1. Ag2TeS3 [Cc], (010) surface, ending in S over Ag and S: DFT-r2SCAN surface energy σ 0.32 J/m2